DFT results

Calculations on AcTaS4 in I41/amd, tetragonal with r2SCAN+rVV10 yield a calculated E_g^dir of 2.16 eV and a calculated band gap with SOC of 2.11 eV. With DFT-r2SCAN, we obtain for Ba3Zn2In3 in Cmcm, orthorhombic an average QTAIM charge of Ba of 1.15 e, an average QTAIM charge of Zn of -0.55 e and an average QTAIM charge of In of -0.79 e.